Simulation summary

Calculations on AgCuAl₂S₄ (space group No. 82) (cell parameters taken from AgCuGa₂S₄) with HSE03 yield a calculated band gap of 2.60 eV.